Q: What does r2SCAN meta-GGA give for the (112) surface of lanthanum rhodium phosphide (LaRhP) in I4_1md, No. 109?
A: The molecular CH4 adsorption energy (DFT, r2SCAN) is -0.18 eV and the r2SCAN energy of CH4 fragments coadsorbed on neighboring sites is -0.08 eV.

Task: estimate the DFT (PBE) result for the (001) surface of lanthanum aluminum germanide (LaAl2Ge2) in I4/mmm, No. 139.
Answer: E_surf 0.60 J m⁻²